First-principles data

(0001) In6MoO12 surface [R-3] by r2SCAN -> E_vac − E_VBM 7.13 eV
(10-12) N3Sc2Y surface [P-3m1] by r2SCAN -> E_vac − E_VBM 3.46 eV
(100) O4WZn2 surface [Imm2] by r2SCAN -> E_vac − E_VBM 5.25 eV
(100) As4BeCdGe2 surface [I-4] by r2SCAN+rVV10 -> E_vac − E_VBM 5.04 eV
(010) InScSe3 surface [Cmc21] by r2SCAN+rVV10 -> E_vac − E_VBM 6.51 eV
(100) Ag4O4SeTe surface [P213] by r2SCAN -> E_vac − E_VBM 6.25 eV
(100) AsBiNiO5 surface [P-1] by r2SCAN -> E_vac − E_VBM 5.41 eV
(01-1) Au2F8Ge surface [P-1] by r2SCAN+rVV10 -> E_vac − E_VBM 9.05 eV
(001) sodium heptafluoroniobate surface [C2/c] by r2SCAN -> E_vac − E_VBM 9.42 eV
(121) orthorhombic perovskite praseodymium indate surface by r2SCAN (remark: 4f levels left out) -> E_vac − E_VBM 6.05 eV
(10-10) LiAsF6·3H2O surface [P63mc] by r2SCAN+rVV10 -> E_vac − E_VBM 8.82 eV
(11-20) KNaO4S surface [P3m1] by r2SCAN+rVV10 -> E_vac − E_VBM 6.42 eV
TiSn2O6 [P42/mnm], (110) surface by r2SCAN -> E_vac − E_VBM 7.70 eV
NaAlTe2 [I4/mcm], (110) surface by r2SCAN+rVV10 -> E_vac − E_VBM 4.11 eV
Sr2CeO4 [Pbam], (111) surface by r2SCAN -> E_vac − E_VBM 4.25 eV
Na5Gd4Si4O16F [I-4], (100) surface by r2SCAN -> E_vac − E_VBM 5.05 eV
(10-1) Pb6Se5 surface [C2/m] by r2SCAN+rVV10 -> E_vac − E_VBM 3.94 eV
SrAlGeF [P4/nmm], (102) surface by r2SCAN -> E_vac − E_VBM 3.14 eV
(001) Bi3Mg4Rb surface [P4/mmm] by r2SCAN+rVV10 -> E_vac − E_VBM 2.68 eV
(111) cubic magnesium phosphide surface by r2SCAN+rVV10 -> E_vac − E_VBM 4.46 eV
(22-1) LaMoO4 surface [P21/c] by r2SCAN -> E_vac − E_VBM 4.10 eV
FeTaO4 [P2/c], (010) surface by r2SCAN -> E_vac − E_VBM 6.92 eV
(10-14) rhombohedral lanthanum nickel manganite surface by r2SCAN -> E_vac − E_VBM 5.49 eV
Sb2S3 [P21/c], (010) surface by r2SCAN+rVV10 -> E_vac − E_VBM 5.87 eV
KV3O7 [C2/m], (001) surface by r2SCAN -> E_vac − E_VBM 4.07 eV
(10-2) IrLa2O6 surface [P21/c] by r2SCAN -> E_vac − E_VBM 6.06 eV
(01-12) potassium metaborate surface [R-3c] by r2SCAN+rVV10 -> E_vac − E_VBM 4.34 eV
Sr2Sn [Pnma], (001) surface by r2SCAN -> E_vac − E_VBM 2.58 eV
(010) Hf2O6Ti surface [Pbcn] by r2SCAN+rVV10 -> E_vac − E_VBM 7.67 eV
(0001) 1T-germanium diiodide surface by r2SCAN+rVV10 -> E_vac − E_VBM 5.99 eV
SnSiO3 [R-3], (0001) surface by r2SCAN+rVV10 -> E_vac − E_VBM 5.02 eV
Pr2SeS2 [Pnma], (100) surface by r2SCAN (remark: 4f levels left out) -> E_vac − E_VBM 6.02 eV